crystal, case, theory, remark, Arrhenius activation energy of molecular desorption at 250 °C [eV], log10 k_des (k_des in s⁻¹) for desorption of the intact molecule at 150 °C, log10 k_des (k_des in s⁻¹) for desorption of the intact molecule at 250 °C, log10 k_des (k_des in s⁻¹) for desorption of the intact molecule at 350 °C, log10 k_des (k_des in s⁻¹) for desorption of the intact molecule at 450 °C
amorphous SiO2 with 4.1 OH per nm², "methylsilane adsorbed, 1.45 nm² cell", transition-state theory on optB88-vdW//r²SCAN+rVV10, not checked against measurements; one patch of a glass that a learned potential made; the slab has a lower form, 0.54, 8.5, 9.8, 10.6, 11.2